{"compound": "orthorhombic Ba2OS", "space_group": "Pmn21", "method": "HSE06", "calculated electronic band gap [eV]": 3.3}